Computed values

BaSrZr2O6 [P4/mmm], +3% biaxial strain in the (001) plane, other dimensions held / PET-MAD-S 1.6 (machine-learned potential) / E(ε) − E(0) 29.04 meV/atom / ⟨σ_∥⟩ (tension positive) 9.863 GPa
Ba₂SrTi₃O₉ [Amm2], -1.5% axial strain in the [100] direction / GGA-PBE / E(ε) − E(0) 1.730 meV/atom / uniaxial stress (tension positive) -2.778 GPa